- LaGe (space group Cmcm, orthorhombic), (100) facet, 11.3 Å film: HSE06 (remark: doubtful: it includes the strain energy of another functional's geometry) E_surf 1.32 J/m²
- Zr2Ti2C3 (space group C2/m, monoclinic), (001) facet, 5.3 Å film: PET-OMat-S (machine-learned potential) E_surf 1.70 J/m²
- AlBAs2 (space group R3m), (11-20) surface, 9.2 Å film: HSE06 (remark: doubtful: it includes the strain energy of another functional's geometry) E_surf 0.60 J/m²
- CsCl-type HfRu, (110) facet, 4.5 Å film: PBEsol E_surf 2.38 J/m²
- Sr2RuGa3 (space group P63/mmc, hexagonal), (10-10) facet, 14.9 Å film: r²SCAN+rVV10 E_surf 0.86 J/m²
- Ca2Ni3O8 (space group C2/m, monoclinic), (110) facet, 10.0 Å film: PBEsol E_surf 1.15 J/m²
- Sn5Se5S (space group C2/m, monoclinic), (100) facet, 6.1 Å film: r²SCAN+SOC (remark: doubtful: it includes the strain energy of another functional's geometry) E_surf 0.57 J/m²
- RbAgO2 (space group Cmcm, orthorhombic), (100) facet, 11.6 Å film: r2SCAN E_surf 0.23 J/m²
- RbNaTlBi (space group R3m, rhombohedral), (11-20) facet, 7.9 Å film: TM (remark: doubtful: it includes the strain energy of another functional's geometry) E_surf 0.28 J/m²
- RuIrNi2Al4 (space group R-3m, rhombohedral), (11-20) facet, 10.4 Å film: SOGGA (remark: doubtful: it includes the strain energy of another functional's geometry) E_surf 2.04 J/m²
- MgCd2Zn2S5 (space group Cm, monoclinic), (010) facet, 5.9 Å film: HSE06 E_surf 0.49 J/m²
- Fe3Si (space group P63/mmc, hexagonal), (0001) facet, 4.1 Å film: HSE06 (remark: doubtful: it includes the strain energy of another functional's geometry) E_surf 1.63 J/m²
- Co2NiAl (space group I-4m2, tetragonal), (100) facet, 9.1 Å film: PBEsol E_surf 2.57 J/m²
- HfTi2C (space group Cmmm, orthorhombic), (100) facet, 4.6 Å film: HSE06 (remark: doubtful: it includes the strain energy of another functional's geometry) E_surf 1.93 J/m²
- V5Mo3 (space group P4/mmm, tetragonal), (110) facet, 8.5 Å film: r2SCAN E_surf 2.73 J/m²
- ScRuIn (space group I4mm, tetragonal), (110) facet, 7.1 Å film: vdW-DF3-opt1 (remark: doubtful: it includes the strain energy of another functional's geometry) E_surf 1.64 J/m²
- HfO2 (space group Pbcn, orthorhombic), (100) facet, 9.8 Å film: r²SCAN+D3(BJ) E_surf 2.27 J/m²
- MoCu5 (space group P4/mmm, tetragonal), (110) facet, 7.2 Å film: r2SCAN E_surf 1.97 J/m²
- NbWMo4 (space group Cmm2, orthorhombic), (100) facet, 9.5 Å film: r²SCAN+SOC (remark: doubtful: it includes the strain energy of another functional's geometry) E_surf 3.50 J/m²
- Ti4Ru (space group R-3m, rhombohedral), (10-10) facet, 8.9 Å film: r²SCAN+D3(BJ) E_surf 2.88 J/m²
- LaIr4Ge6 (space group I-42m, tetragonal), (001) facet, 4.5 Å film: r²SCAN+SOC E_surf 1.30 J/m²
- LaZrSbO6 (space group P312, trigonal), (11-20) facet, 10.8 Å film: r²SCAN+D3(BJ)-ATM E_surf 1.41 J/m²
- CsAsH2 (space group Cm), (010) surface, 8.9 Å film: HSE06 E_surf 0.13 J/m²
- Hf2N2O (space group P21/m), (010) surface, 5.1 Å film: SevenNet-l3i5 (machine-learned potential) E_surf 1.92 J/m²
- CoAl6Ge2 (space group P-62m, hexagonal), (10-10) facet, 11.5 Å film: PBEsol E_surf 0.92 J/m²
- TaV2 (space group P63/mmc, hexagonal), (10-10) facet, 13.1 Å film: HSE06 (remark: doubtful: it includes the strain energy of another functional's geometry) E_surf 3.02 J/m²
- double perovskite Sr2CoWO6 (space group I4/m, tetragonal), (100) facet, 5.5 Å film: r²SCAN+rVV10 (remark: not the ground state) E_surf 1.13 J/m²
- IrCu3 (space group P4/nmm, tetragonal), (100) facet, 6.7 Å film: SG4 (remark: doubtful: it includes the strain energy of another functional's geometry) E_surf 2.40 J/m²
- LaIr2SnSb (space group P4/nmm, tetragonal), (100) facet, 8.8 Å film: PBEsol E_surf 1.11 J/m²
- BaSn5Te6 (space group C2/m, monoclinic), (010) facet, 13.6 Å film: HSE06 (remark: doubtful: it includes the strain energy of another functional's geometry) E_surf 0.25 J/m²
- Ba2Zn (space group I4/mcm, tetragonal), (101) facet, 11.0 Å film: optPBE-vdW (remark: doubtful: it includes the strain energy of another functional's geometry) E_surf 0.44 J/m²
- Ba2In2Bi2P (space group C2/m, monoclinic), (010) facet, 10.8 Å film: r2SCAN E_surf 0.57 J/m²